| Compound | System | Method | Remark | Result |
|---|---|---|---|---|
| (2×1)-reconstructed Si(100) carrying one F on every dimer atom | etch step F2(g) → F (on a further Si and a further Si) + F (on its neighbour Si), with the surface's Si-Si parted (the first reaction of F2 near the Si-Si dimer bond of (*Si)2(*SiF)SiF), 1.18 nm² cell | rev-vdW-DF2//r²SCAN+rVV10 | not checked against measurements | adsorption energy before reaction (negative if bound) -0.10 eV; ΔE_rxn (separated reactants → product) -6.41 eV |
| OH-covered a-SiO2 with 4.1 OH nm⁻² | reaction O-SiH(NMe2)2* + H2O → O-SiH(NMe2)(OH)* + HNMe2 (co-reactant's ligand exchange; following O-H* + SiH(NMe2)3 → O-SiH(NMe2)2* + HNMe2; the grafted Si is bonded to one O of the surface), 1.45 nm² cell | HSE06-D3(BJ)//r²SCAN+rVV10 | not checked against measurements; one patch of a glass that a learned potential made | adsorption energy before reaction (negative if bound) -0.51 eV; reaction energy ΔE, separated reactants → separated products -0.21 eV |